First-principles data

HSE06-D3(BJ)//r2SCAN+rVV10 with a CCSD(T) cluster correction gives the etch step (*O)SiF3 + F(g) → *O• + SiF4(g) (F• breaking the last Si-O back bond, from the Si side; once the site has reacted with 1 HF) on amorphous SiO<sub>2</sub> (4.1 F nm⁻²) (starting geometry around one Si atom: Si-F bonds of 1.56, 1.56 and 1.57 Å, Si-O bond of 1.60 Å, in a cell of 1.45 nm²) (remark: this method missed its lab check on barriers; one patch of a glass that a learned potential made; one site of one small amorphous model; semilocal DFT tends to lower or remove radicals' barriers; the surface is metastable, as it has a lower form) an activation energy from the adsorbed state of 0.08 eV, an energy of the transition state relative to the isolated reactants of 0.25 eV, an energy barrier of the back reaction from the adsorbed products of 0.99 eV and an E<sub>a</sub>,overall (largest rise from any state to a later one, incl. desorption) of 0.25 eV.